{"compound": "GaAs", "system": "point defect K_Ga", "method": "DD-RSH-CAM", "closest potassium–arsenic distance, charge state 0 [Å]": 2.85, "magnitude of the K displacement from its lattice site for defect charge 0 [Å]": 1.34, "closest potassium–arsenic distance, charge state -1 [Å]": 2.78, "magnitude of the K displacement from its lattice site for defect charge -1 [Å]": 1.22, "closest potassium–arsenic distance, charge state -2 [Å]": 2.80, "magnitude of the K displacement from its lattice site for defect charge -2 [Å]": 1.12}
{"compound": "CuAu-I Ga0.5Al0.5As", "system": "point defect K_i, an ordered alloy", "method": "DFT-HSE06", "remark": "this charge state isn't settled", "closest potassium–arsenic distance, charge state -1 [Å]": 2.87}